First-principles data

amorphous La2Si2O7, reaction La-O + H2 → La-H + H-O of one molecule with one La-O bond, at one 2.53 Å bond picked as typical, with the attacked La bonded to 8 O, and the leaving O to 4 La at angles of 93°, 103° and 111° to the bond by r2SCAN on r2SCAN+rVV10 geometries (remark: not checked against measurements; a learned potential made the glass; other bonds change too; the search is unsure in glasses with a metal; counted from a lower form of the glass) → energy of the molecule beside the bond before it reacts (relative to the free gas and the empty glass) 0.62 eV
non-crystalline SiOCN with 11 atom % H (represented by Si40O40N18C10H14), reaction Si-N + H2S → Si-SH + H-N of one molecule with one Si-N bond, one bond picked for low TS energy, r = 1.72 Å, attacked Si coordination: 1 O + 3 N, leaving N coordination: 1 H + 2 Si (116°, 116° to the bond) by r2SCAN on r2SCAN+rVV10 geometries (remark: not checked against measurements; the glass is a bond-switching model) → energy of the molecule beside the bond before it reacts (relative to the free gas and the empty glass) -0.22 eV
SnO2 glass, reaction Sn-O + NH3 → Sn-NH2 + H-O of one molecule with one Sn-O bond, one bond chosen for a low-lying TS, d(Sn–O) = 2.01 Å, ∠Sn–O–Sn = 132° and 138° from this bond, 6 O on the attacked Sn, 3 Sn on the leaving O by PBE0-D3(BJ) on r2SCAN+rVV10 geometries (remark: not checked against measurements; a learned potential made the glass; other bonds change too; the search is unsure in glasses with a metal) → energy of the molecule beside the bond before it reacts (relative to the free gas and the empty glass) -0.73 eV
amorphous MgAl2O4, reaction Mg-O + HF → Mg-F + H-O of one molecule with one Mg-O bond, at one 1.96 Å bond picked for a low transition state, with the attacked Mg bonded to 5 O, and the leaving O to 2 Al and 1 Mg at angles of 109° and 133° to the bond by PBE0-D3(BJ) on r2SCAN+rVV10 geometries (remark: not checked against measurements; a learned potential made the glass; other bonds change too; the search is unsure in glasses with a metal) → energy of the molecule beside the bond before it reacts (relative to the free gas and the empty glass) -0.48 eV
ZnSnO3 glass, reaction Zn-O + H2 → Zn-H + H-O of one molecule with one Zn-O bond, attack on Zn with 4 O ligands, at one bond of length 2 Å selected for a low TS, leaving O attached to 1 Zn and 2 Sn at 102° and 117° relative to the bond by r2SCAN+rVV10 (remark: not checked against measurements; a learned potential made the glass; other bonds change too; the search is unsure in glasses with a metal) → energy of the molecule beside the bond before it reacts (relative to the free gas and the empty glass) 0.55 eV
GeSe glass, reaction Ge-Se + HCl → Ge-Cl + H-Se of one molecule with one Ge-Se bond, one Ge–Se–Ge linkage of 113° picked for low TS energy, reacting bond 2.41 Å, with 1 Se and 3 Ge on the attacked Ge and 2 Ge on the leaving Se by r2SCAN+rVV10 (remark: not checked against measurements; a learned potential made the glass) → energy of the molecule beside the bond before it reacts (relative to the free gas and the empty glass) -0.58 eV
Hf2Si2O5N2 glass, reaction Si-O + NH3 → Si-NH2 + H-O of one molecule with one Si-O bond, one typical scissile bond of 1.59 Å, first coordination shell of the attacked Si: 4 O, of the leaving O: 1 Si and 1 Hf subtending 129° by r2SCAN on r2SCAN+rVV10 geometries (remark: not checked against measurements; a learned potential made the glass; other bonds change too; the search is unsure in glasses with a metal) → energy of the molecule beside the bond before it reacts (relative to the free gas and the empty glass) 1.73 eV
amorphous organosilicate dielectric (SiCOH) containing one -CH3 group per silicon atom (simulated as Si22C22O33H66), reaction Si-CH3 + HBr → Si-Br + CH4 of one molecule with one Si-CH3 bond, single site chosen for a low-energy product: bond length 1.85 Å, Si under attack with 2 O and 2 C neighbors, departing C with 3 H and 1 Si neighbors and angles to the bond of 111°, 111° and 112° by r2SCAN+rVV10 (remark: not checked against measurements; the glass is a bond-switching model) → energy of the molecule beside the bond before it reacts (relative to the free gas and the empty glass) -0.32 eV
GeS2 glass, reaction Ge-S + HCl → Ge-Cl + H-S of one molecule with one Ge-S bond, single typical site: bond length 2.22 Å, Ge under attack with 4 S neighbors, departing S with 2 Ge neighbors and a bond angle of 106° by rev-vdW-DF2 on r2SCAN+rVV10 geometries (remark: not checked against measurements; a learned potential made the glass) → energy of the molecule beside the bond before it reacts (relative to the free gas and the empty glass) -0.34 eV